Q: What does DFT (LDA) give for AgCuAl4 (P4/mmm)?
A: The minimum optical phonon frequency ω_min at the Γ point (imaginary modes negative) is 130.6 cm^-1.

Task: estimate the DFT-HSE06 result for double perovskite TaInBa2O6.
Answer: minimum optical phonon frequency ω_min at the Γ point (imaginary modes negative) 57.14 cm^-1

Task: estimate the SG4 result for Si (Ia-3) (+3% [001] uniaxial strain, lateral dimensions fixed) (remark: doubtful: differences from other cells or methods may come from unequal k-meshes, smearings or other settings).
Answer: minimum optical phonon frequency ω_min at the Γ point (imaginary modes negative) 144.0 cm^-1

Q: What does PET-OMat-S (machine-learned potential) give for ULi3O4 (I4/mmm) (+3% [100] uniaxial strain, lateral dimensions fixed)?
A: The minimum optical phonon frequency ω_min at the Γ point (imaginary modes negative) is 103.8 cm^-1.

Q: What does DFT-PBEsol give for YOs (P63/mmc)?
A: The minimum optical phonon frequency ω_min at the Γ point (imaginary modes negative) is 88.45 cm^-1.

Task: estimate the DFT-r2SCAN result for Ni4Ir (I4/m).
Answer: minimum optical phonon frequency ω_min at the Γ point (imaginary modes negative) 156.9 cm^-1

Task: estimate the HSE12s result for GaSrBaGe (Amm2).
Answer: minimum optical phonon frequency ω_min at the Γ point (imaginary modes negative) 78.71 cm^-1

Task: estimate the SOGGA result for Sc2RuPt (P4/mmm) (+1% biaxial strain in the (100) plane).
Answer: minimum optical phonon frequency ω_min at the Γ point (imaginary modes negative) 126.6 cm^-1

Task: estimate the MACE-MPA-0 (machine-learned potential) result for Ti3VC2Ga2 (P3m1).
Answer: minimum optical phonon frequency ω_min at the Γ point (imaginary modes negative) 90.85 cm^-1

Q: What does DFT-PBEsol give for MgIn2 (C2/c)?
A: The minimum optical phonon frequency ω_min at the Γ point (imaginary modes negative) is 25.33 cm^-1.

Q: What does DFT-PBEsol give for PbN3Cl (P21/m)?
A: The minimum optical phonon frequency ω_min at the Γ point (imaginary modes negative) is 33.42 cm^-1, the one-third of the trace of the high-frequency dielectric tensor is 5.478 and the mean long-wavelength refractive index is 2.341.

Q: What does DFT-r2SCAN give for PdCo4Pt (P2/m)?
A: The minimum optical phonon frequency ω_min at the Γ point (imaginary modes negative) is 56.72 cm^-1.

Q: What does DFT-HSE06 give for Al5GaPAs5 (P3m1)?
A: The minimum optical phonon frequency ω_min at the Γ point (imaginary modes negative) is 44.88 cm^-1.

Q: What does PET-MAD-S 1.6 (machine-learned potential) give for BiSnCu (P63mc) (under 1 GPa)?
A: The minimum optical phonon frequency ω_min at the Γ point (imaginary modes negative) is 35.37 cm^-1.

Task: estimate the DFT-HSE06 result for ordered In0.25Ga0.75P (P3m1).
Answer: minimum optical phonon frequency ω_min at the Γ point (imaginary modes negative) 55.33 cm^-1

Task: estimate the MACE-MPA-0 (machine-learned potential) result for Sn3Ag2 (P-3m1).
Answer: minimum optical phonon frequency ω_min at the Γ point (imaginary modes negative) 32.15 cm^-1